crystal; symmetry; method; remark; formation energy [eV per atom]
Y2PdCuAl4; Amm2; optB86b-vdW; doubtful: it includes the strain energy of another functional's geometry; -0.66